DFT results

crystal & symmetry & measured & method & result \\
\hline
rock-salt ZrN & Fm-3m, cubic & formation enthalpy -364.9 kJ/mol (NaCl type, 298 K) & r²SCAN & formation energy per atom -1.94 eV/atom \\
Rb2MgTe2 & Ibam & - & r²SCAN & crystal density 3.63 g/cc; formation energy ΔEcp relative to the most competing phases -34 meV atom⁻¹; cohesive energy (E_coh) 2.81 eV/atom \\
ZrNbPt6 & P4/mmm & - & GGA-PBEsol & calculated band gap 0.00 eV \\
Ag2CdSiTeSe3(110) & Cm, monoclinic & - & r²SCAN & surface energy per unit area 0.34 J/m² \\
RhGa2Si2 (rhodium gallium silicide) & C2/m, monoclinic & - & r²SCAN & modulus of rigidity (G) 41 GPa; elastic modulus (E) 111 GPa \\
Mo4N3 (molybdenum nitride) & Imm2, orthorhombic & - & r²SCAN & modulus of rigidity (G) 186 GPa; elastic modulus (E) 474 GPa \\
SiAs4Se8 & C222, orthorhombic & - & r2SCAN+rVV10 & formation energy per atom -0.10 eV/atom \\
NiPdSi2 (nickel palladium silicide) & Pmc21, orthorhombic & - & r2SCAN+rVV10 & plasma frequency anisotropy ωp,mid/ωp,max along the principal axes 0.86; solar-weighted absorptance of a planar surface 45 %; luminous transmittance in daylight (10 nm film) 24 %; −Re(ε)/Im(ε) at a wavelength of 633 nm 0.00; optical reflectance for 633 nm light 47 %; reflectance difference between polarizations at 633 nm 5 points \\